Computed values

- Zn3Al (space group Pmmm): DFT (r2SCAN) volume 14.9 Å3/atom
- C18H16FN (space group P-1): r2SCAN+rVV10 H–N nearest-neighbor distance 1.01 Å, C–H nearest-neighbor distance 1.08 Å, C–C nearest-neighbor distance 1.33 Å, C–F nearest-neighbor distance 1.36 Å, C–N nearest-neighbor distance 1.39 Å
- Ca3Pd7In2 (space group R-3m): DFT (r2SCAN) ΔEf -0.67 eV/atom
- PtCu2Au (space group Cmmm): DFT (r2SCAN) shear modulus 58.6 GPa, Young's modulus 159 GPa, Poisson coefficient 0.36, mass density 15.5 g/cc, K 187 GPa, elastic anisotropy (universal index) 1.5